Relaxed structures from a DFT study of 4H-SiC (P63mc) with Ti on 6.25% of the C sites (3.0×10²¹ cm⁻³); periodic array of neutral dopants, site beside 4 Si (quasi-cubic), at the undoped r2SCAN lattice

They can include metastable forms, forms that only their symmetry keeps from distorting, and reference structures, such as a clean host or a free molecule. Many lattices were held, and may come from another functional.

A doped cell (15 C, 16 Si and 1 Ti atoms), relaxed in r2SCAN on the undoped crystal's lattice:
32
Lattice="6.1556 0 0 -3.0778 5.3309 0 0 0 10.0772" pbc="T T T"
Ti 3.078 4.273 1.561
C 3.078 0.066 1.82
C 1.503 2.598 1.889
C 4.652 2.598 1.889
Si 0 1.448 2.424
Si 3.078 1.751 2.551
Si -1.174 4.276 2.748
Si 1.174 4.276 2.748
C 0 1.717 4.391
C 3.078 1.746 4.435
C -1.506 4.4 4.543
C 1.506 4.4 4.543
Si 3.078 5.307 5.034
Si 1.512 2.612 5.053
Si 4.644 2.612 5.053
Si 0 5.318 5.125
C 0 0.026 6.921
C -1.538 2.685 6.918
C 1.538 2.685 6.918
C 3.078 0.018 6.954
Si 1.554 0.929 7.518
Si 4.601 0.929 7.518
Si 0 3.569 7.55
Si 3.078 3.581 7.542
C 1.599 0.992 9.363
C 4.557 0.992 9.363
C 0 3.603 9.44
C 3.078 3.636 9.416
Si 0 0.218 9.803
Si 3.078 0.05 10.043
Si -1.533 2.721 10.053
Si 1.533 2.721 10.053
